First-principles data

crystal	symmetry	case	functional	remark	result
GaInAg$_{2}$Te$_{4}$	I$\bar{4}$2m	conduction-band electrons	r2SCAN with spin–orbit coupling	The undoped crystal's own electrons and holes change the coefficient by 10 μV/K or more up to 10¹⁹ per cm³ at 600 K and up to 10¹⁹ at 900 K, and the second set's often at heavier doping and lower temperature too. Those values hang on the gap, and on giving electrons and holes the same relaxation time. r2SCAN usually makes a gap too narrow. HSE06 gives these bands a gap of 0.43 eV	thermopower S with 1e+18 carriers/cm³ at 900 K -118 μV K⁻¹; thermopower S with 1e+19 carriers/cm³ at 900 K -166 μV K⁻¹; thermopower S with 1e+20 carriers/cm³ at 900 K -142 μV K⁻¹
BeY$_{2}$O$_{4}$	Pnma	conduction-band electrons	HSE06 with spin–orbit coupling	-	thermopower S with 1e+18 carriers/cm³ at 900 K -556 μV K⁻¹; thermopower S with 1e+19 carriers/cm³ at 900 K -359 μV K⁻¹; thermopower S with 1e+20 carriers/cm³ at 900 K -174 μV K⁻¹
Ca2(CN2)F2	P-3m1	holes	r2SCAN with spin–orbit coupling	The holes are so heavy that they may hop rather than move in bands, which the calculation assumes	thermopower S with 1e+18 carriers/cm³ at 900 K 876 μV K⁻¹; thermopower S with 1e+19 carriers/cm³ at 900 K 678 μV K⁻¹; thermopower S with 1e+20 carriers/cm³ at 900 K 479 μV K⁻¹; thermopower S with 1e+21 carriers/cm³ at 900 K 281 μV K⁻¹
strontium bismuth tantalate	Cmc2$_{1}$	p-type conduction	HSE06 with spin–orbit coupling	-	thermopower S with 1e+18 carriers/cm³ at 900 K 839 μV K⁻¹; thermopower S with 1e+19 carriers/cm³ at 900 K 641 μV K⁻¹; thermopower S with 1e+20 carriers/cm³ at 900 K 442 μV K⁻¹; thermopower S with 1e+21 carriers/cm³ at 900 K 243 μV K⁻¹